First-principles data

compound	case	method	remark	electric quadrupole coupling constant C_Q of the O-17 nucleus [MHz]
amorphous InGaZnO4 (cooled at 3 K/ps)	O atom (bonded to 1 In, 1 Ga and 2 Zn; 3.40 Å from the defect) at interstitial H (charge -1; as a hydroxyl; nearest metals In at 2.5 Å, In at 2.5 Å, In at 2.7 Å, Zn at 2.8 Å and Zn at 2.8 Å)	LAK on r²SCAN geometries	such values missed their lab check; a learned potential made the glass; it may ionize in a larger cell; metals trap two of the electrons, and in HSE06 such forms are almost never as stable as charge +1; includes a lasting rearrangement of the glass	3.43